First-principles data

RPBE//r2SCAN+rVV10 predicts that the reaction OH(surface) + 1/2 F2(g) → F(surface) + 1/2 O2(g) + 1/2 H2(g) on GaN(0001), with OH on three in four of the top Ga atoms and H2O on the rest, after replacing 1.0 OH per nm² by F (1.05 nm² cell) (remark: not checked against measurements; the polar slab has an unscreened field; the starting surface has a lower form) has a ΔEr averaged over coverage from 0 to this value of -0.81 eV.
RPBE//r2SCAN+rVV10 gives the reaction 1/2 O2(g) → O(surface) on initially bare Al(111), after adsorbing 4.8 O per nm² (0.83 nm² cell) (remark: r2SCAN+rVV10 missed its lab check) a ΔEr averaged over coverage from 0 to this value of -4.06 eV and a mean reaction energy between 3.6 nm⁻² and this coverage of -4.16 eV.
rev-vdW-DF2//r2SCAN+rVV10 gives the reaction HF(g) → HF(surface, split or whole) on rearranged form of fluorinated wurtzite ZnO(10-10), with F, after adsorbing 3.0 HF per nm² (1.34 nm² cell) (remark: not checked against measurements; a rebuilt layer, which a real surface needn't reach) a ΔEr averaged over coverage from 0 to this value of -1.01 eV and a mean reaction energy between 1.5 nm⁻² and this coverage of -0.84 eV.
r2SCAN+rVV10 gives the reaction HCl(g) → HCl(surface, split or whole) on initially bare rutile TiO2(110), after adsorbing 5.2 HCl per nm² (1.15 nm² cell) (remark: not checked against measurements; a rebuilt layer, which a real surface needn't reach; sensitive to the slab's thickness) a ΔEr averaged over coverage from 0 to this value of -1.21 eV and a mean reaction energy between 3.5 nm⁻² and this coverage of -0.95 eV.
r2SCAN+rVV10 predicts that the reaction 1/2 F2(g) → F(surface) on initially clean diamond(100)-(2×1) with symmetric dimers after adsorption of 4.0 F atoms per nm² (surface unit cell of 1.01 nm²) (remark: this method missed its lab check on metals; r2SCAN+rVV10's magnetism here may be an artefact) has a ΔEr averaged over coverage from 0 to this value of -3.97 eV and a mean reaction energy between 2.0 nm⁻² and this coverage of -3.97 eV.
(RPA+rSE)@PBEsol//r2SCAN+rVV10 gives the reaction O(surface) + 2 HF(g) → 2 F(surface) + H2O(g) on initially clean amorphous InGaZnO4 with 1.7 O atoms per nm² each replaced by 2 F (surface unit cell of 1.16 nm²) (remark: not checked against measurements; one patch of a glass that a learned potential made) a ΔEr averaged over coverage from 0 to this value of -2.03 eV.
RPBE//r2SCAN+rVV10 gives the reaction NH2(surface) + 1/2 F2(g) → F(surface) + 1/2 N2(g) + H2(g) on β-Si3N4(0001) with 6.0 NH2 and 6.0 NH per nm², after replacing 4.0 NH2 per nm² by F (1.50 nm² cell) (remark: not checked against measurements) a ΔEr averaged over coverage from 0 to this value of -3.03 eV.
RPBE//r2SCAN+rVV10 predicts that the reaction 1/2 Cl2(g) → Cl(surface) on initially bare NiSi(010), in the setting Pnma, whose b is the shortest axis, after adsorbing 14.2 Cl per nm² (1.13 nm² cell) (remark: not checked against measurements; a rebuilt layer, which a real surface needn't reach; the starting surface has a lower form) has a ΔEr averaged over coverage from 0 to this value of -1.33 eV and a mean reaction energy between 10.6 nm⁻² and this coverage of -1.09 eV.
RPBE//r2SCAN+rVV10 predicts that the reaction O(surface) + Cl2(g) → 2 Cl(surface) + 1/2 O2(g) on initially bare α-Al2O3(0001), after replacing 5.1 O per nm² by 2 Cl each (1.37 nm² cell) (remark: not checked against measurements; a rebuilt layer, which a real surface needn't reach) has a ΔEr averaged over coverage from 0 to this value of -0.15 eV.
RPBE//r2SCAN+rVV10 gives the reaction OH(surface) + HF(g) → F(surface) + H2O(g) on AlN(10-10), with one OH on each top Al and one H on each top N, after replacing 2.2 OH per nm² by F (0.93 nm² cell) (remark: not checked against measurements; the starting surface has a lower form) a ΔEr averaged over coverage from 0 to this value of -0.53 eV and a mean reaction energy between 1.1 nm⁻² and this coverage of -0.55 eV.
rev-vdW-DF2//r2SCAN+rVV10 predicts that the reaction 1/2 F2(g) → F(surface) on Mo(100) + 30.3 F/nm² (adsorbed on the bare surface) (surface unit cell of 0.79 nm²) (remark: r2SCAN+rVV10 missed its lab check; a rebuilt layer, which a real surface needn't reach; its electronic state is in doubt; r2SCAN+rVV10's magnetism here may be an artefact) has a ΔEr averaged over coverage from 0 to this value of -3.47 eV and a mean reaction energy between 20.2 nm⁻² and this coverage of -3.05 eV.
HSE06//r2SCAN+rVV10 predicts that the reaction HF(g) → HF(surface, split or whole) on initially uncovered monoclinic-phase HfO2 (-111) facet following adsorption of 1.5 HF per square nanometre (surface unit cell of 1.31 nm²) (remark: not checked against measurements) has a ΔEr averaged over coverage from 0 to this value of -1.88 eV and a mean reaction energy between 0.8 nm⁻² and this coverage of -1.90 eV.
rev-vdW-DF2//r2SCAN+rVV10 predicts that the reaction HI(g) → I(surface) + 1/2 H2(g) on Cu(111) + 13.7 I/nm² (adsorbed on the bare surface) (surface unit cell of 0.66 nm²) (remark: r2SCAN+rVV10 missed its lab check; a rebuilt layer, which a real surface needn't reach; r2SCAN+rVV10's magnetism here may be an artefact) has a ΔEr averaged over coverage from 0 to this value of -0.93 eV.
r2SCAN+rVV10 gives the reaction OH(surface) + HF(g) → F(surface) + H2O(g) on Si(100)-(2×1), with one OH and one H on each dimer, and every OH on the same side of the row, after replacing 0.8 OH per nm² by F (1.18 nm² cell) (remark: this method missed its lab check on metals) a ΔEr averaged over coverage from 0 to this value of -0.35 eV.
rev-vdW-DF2//r2SCAN+rVV10 predicts that the reaction 1/2 O2(g) → O(surface) on W(110) + 14.2 O/nm² (adsorbed on the bare surface) (surface unit cell of 0.85 nm²) (remark: r2SCAN+rVV10 missed its lab check) has a ΔEr averaged over coverage from 0 to this value of -4.06 eV and a mean reaction energy between 10.6 nm⁻² and this coverage of -3.62 eV.
RPBE//r2SCAN+rVV10 predicts that the reaction O(surface) + Br2(g) → 2 Br(surface) + 1/2 O2(g) on initially bare MgO(100), after replacing 5.7 O per nm² by 2 Br each (1.41 nm² cell) (remark: not checked against measurements; a rebuilt layer, which a real surface needn't reach) has a ΔEr averaged over coverage from 0 to this value of 1.01 eV.
r2SCAN+rVV10 predicts that the reaction 1/2 O2(g) → O(surface) on Rh(100) + 0.9 O/nm² (adsorbed on the bare surface) (surface unit cell of 1.15 nm²) (remark: this method missed its lab check; its electronic state is in doubt) has a ΔEr averaged over coverage from 0 to this value of -2.33 eV.
HSE06//r2SCAN+rVV10 gives the reaction HF(g) → HF(surface, split or whole) on fluorinated monoclinic-phase ZrO2(-111) in a rearranged configuration with surface fluorine, at an adsorbed HF loading of 6.0/nm² (surface unit cell of 1.33 nm²) (remark: not checked against measurements; a rebuilt layer, which a real surface needn't reach) a ΔEr averaged over coverage from 0 to this value of -0.97 eV and a mean reaction energy between 4.5 nm⁻² and this coverage of -1.09 eV.
rev-vdW-DF2//r2SCAN+rVV10 predicts that the reaction O(g) → O(surface) on O/NiAl(110) with 8.7 O atoms nm⁻² adsorbed on the originally clean surface (surface unit cell of 0.92 nm²) (remark: r2SCAN+rVV10 missed its lab check; a rebuilt layer, which a real surface needn't reach; r2SCAN+rVV10's magnetism here may be an artefact) has a ΔEr averaged over coverage from 0 to this value of -6.80 eV.
HSE06//r2SCAN+rVV10 gives the reaction 1/2 Br2(g) → Br(surface) on initially bare Si0.5Ge0.5(100), with buckled dimers (p(2×2)), after adsorbing 3.3 Br per nm² (1.23 nm² cell) (remark: r2SCAN+rVV10 missed its lab check on metals; one random arrangement of the alloy) a ΔEr averaged over coverage from 0 to this value of -2.07 eV and a mean reaction energy between 1.6 nm⁻² and this coverage of -2.12 eV.
r2SCAN+rVV10 predicts that the reaction I(g) → I(surface) on Pt(111) + 5.0 I/nm² (adsorbed on the bare surface) (surface unit cell of 0.80 nm²) (remark: this method missed its lab check; r2SCAN+rVV10's magnetism here may be an artefact) has a ΔEr averaged over coverage from 0 to this value of -2.93 eV.
rev-vdW-DF2//r2SCAN+rVV10 gives the reaction OH(surface) + 1/2 Br2(g) → Br(surface) + 1/2 O2(g) + 1/2 H2(g) on hydroxylated β-Ga2O3(010) (initially 5.8 terminal and 5.8 bridging OH/nm²) with 11.6 OH/nm² replaced by Br (surface unit cell of 1.37 nm²) (remark: not checked against measurements; a rebuilt layer, which a real surface needn't reach) a ΔEr averaged over coverage from 0 to this value of 1.88 eV.
RPBE//r2SCAN+rVV10 predicts that the reaction HCl(g) → Cl(surface) + 1/2 H2(g) on Ag(111) + 13.9 Cl/nm² (adsorbed on the bare surface) (surface unit cell of 0.86 nm²) (remark: r2SCAN+rVV10 missed its lab check; a rebuilt layer, which a real surface needn't reach) has a ΔEr averaged over coverage from 0 to this value of -0.01 eV.
rev-vdW-DF2//r2SCAN+rVV10 predicts that the reaction O(surface) + 2 HF(g) → 2 F(surface) + H2O(g) on F-terminated α-cristobalite SiO2(101) surface (4.9 F/nm²) after replacement of 1.2 O atoms per nm² with 2 F each (surface unit cell of 1.63 nm²) (remark: not checked against measurements) has a ΔEr averaged over coverage from 0 to this value of -0.75 eV and a mean reaction energy between 0.6 nm⁻² and this coverage of -0.79 eV.